Simulation summary

crystal	space group	case	functional	result
BaP2	P21/c, monoclinic	at 300 K	r²SCAN+rVV10	phonon thermal conductivity (κph) 0.79 W m-1 K-1; kL (no isotope scattering) 0.79 W m-1 K-1; phonon thermal conductivity for a grain size of 100 nm 0.68 W m-1 K-1; phonon thermal diffusivity Dph 0.56 mm²/s; constant-volume volumetric heat capacity ρc_v 1.42 MJ/(m³ K); heat-capacity-weighted anharmonic phonon linewidth as a percentage of frequency 4.4
tungsten sulfide selenide (WSeS)	P-3m1, trigonal	at 300 K	r²SCAN+rVV10	phonon thermal conductivity (κph) 55 W m-1 K-1; kL (no isotope scattering) 59 W m-1 K-1; phonon thermal conductivity for a grain size of 100 nm 19 W m-1 K-1; phonon thermal diffusivity Dph 29 mm²/s; constant-volume volumetric heat capacity ρc_v 1.90 MJ/(m³ K); heat-capacity-weighted anharmonic phonon linewidth as a percentage of frequency 0.18
baddeleyite-type titanium(IV) oxide	-	at 600 K	r2SCAN	phonon thermal conductivity (κph) 5.0 W m-1 K-1; kL (no isotope scattering) 5.0 W m-1 K-1; phonon thermal conductivity for a grain size of 100 nm 4.6 W m-1 K-1; phonon thermal diffusivity Dph 1.3 mm²/s; constant-volume volumetric heat capacity ρc_v 3.90 MJ/(m³ K); heat-capacity-weighted anharmonic phonon linewidth as a percentage of frequency 4.2
mercury(I) tungstate (Hg2WO4)	C2/c, monoclinic	at 600 K	r²SCAN+rVV10	phonon thermal conductivity along the a axis 1.2 W m-1 K-1; κL,b 0.61 W m-1 K-1; c-axis lattice thermal conductivity 1.4 W m-1 K-1
TmVO4	I41/amd	at 600 K	r2SCAN	phonon thermal conductivity along the a axis 3.5 W m-1 K-1; κL,b 3.5 W m-1 K-1; c-axis lattice thermal conductivity 4.4 W m-1 K-1
scandium sesquitelluride (Sc2Te3)	C2/m, monoclinic	at 600 K	r²SCAN+rVV10	phonon thermal conductivity (κph) 1.9 W m-1 K-1; kL (no isotope scattering) 1.9 W m-1 K-1; phonon thermal conductivity for a grain size of 100 nm 1.4 W m-1 K-1; phonon thermal diffusivity Dph 1.4 mm²/s; constant-volume volumetric heat capacity ρc_v 1.38 MJ/(m³ K); heat-capacity-weighted anharmonic phonon linewidth as a percentage of frequency 3.6
VNi2AgS4	P-42m, tetragonal	at 300 K	r2SCAN	phonon thermal conductivity along the a axis 1.9 W m-1 K-1; κL,b 1.9 W m-1 K-1; c-axis lattice thermal conductivity 1.4 W m-1 K-1
Sm3NiAlS7	P63	at 300 K	r2SCAN	phonon thermal conductivity along the a axis 1.4 W m-1 K-1; κL,b 1.4 W m-1 K-1; c-axis lattice thermal conductivity 2.5 W m-1 K-1
alpha-magnesium pyrovanadate	-	at 600 K	r2SCAN	phonon thermal conductivity along the a axis 3.4 W m-1 K-1; κL,b 3.8 W m-1 K-1; c-axis lattice thermal conductivity 3.5 W m-1 K-1
CaBa2SeO6	Fm-3m, cubic	at 600 K	r2SCAN	phonon thermal conductivity (κph) 3.4 W m-1 K-1; kL (no isotope scattering) 3.4 W m-1 K-1; phonon thermal conductivity for a grain size of 100 nm 2.7 W m-1 K-1; phonon thermal diffusivity Dph 1.2 mm²/s; constant-volume volumetric heat capacity ρc_v 2.81 MJ/(m³ K); heat-capacity-weighted anharmonic phonon linewidth as a percentage of frequency 2.9
rubidium hexatitanate (Rb2Ti6O13)	C2/m, monoclinic	at 600 K	r2SCAN	phonon thermal conductivity (κph) 2.5 W m-1 K-1; kL (no isotope scattering) 2.5 W m-1 K-1; phonon thermal conductivity for a grain size of 100 nm 2.3 W m-1 K-1; phonon thermal diffusivity Dph 0.86 mm²/s; constant-volume volumetric heat capacity ρc_v 2.94 MJ/(m³ K); heat-capacity-weighted anharmonic phonon linewidth as a percentage of frequency 6.6
Fe2Sr3O5	Immm, orthorhombic	at 300 K	r²SCAN+U	phonon thermal conductivity along the a axis 4.5 W m-1 K-1; κL,b 6.8 W m-1 K-1; c-axis lattice thermal conductivity 5.2 W m-1 K-1
mercuric molybdate (HgMoO4)	C2/c, monoclinic	at 300 K	r2SCAN	phonon thermal conductivity along the a axis 4.5 W m-1 K-1; κL,b 1.6 W m-1 K-1; c-axis lattice thermal conductivity 3.6 W m-1 K-1
Al2GeO4F2	Pnma	at 600 K	r2SCAN	phonon thermal conductivity along the a axis 9.6 W m-1 K-1; κL,b 9.3 W m-1 K-1; c-axis lattice thermal conductivity 9.6 W m-1 K-1
Sr2PdHfO6	P21/c	at 600 K	r2SCAN	phonon thermal conductivity along the a axis 2.2 W m-1 K-1; κL,b 2.2 W m-1 K-1; c-axis lattice thermal conductivity 2.2 W m-1 K-1
BiYTe3	R3m, rhombohedral	at 600 K	r²SCAN+rVV10	phonon thermal conductivity (κph) 1.1 W m-1 K-1; kL (no isotope scattering) 1.1 W m-1 K-1; phonon thermal conductivity for a grain size of 100 nm 0.83 W m-1 K-1; phonon thermal diffusivity Dph 0.91 mm²/s; constant-volume volumetric heat capacity ρc_v 1.19 MJ/(m³ K); heat-capacity-weighted anharmonic phonon linewidth as a percentage of frequency 3.6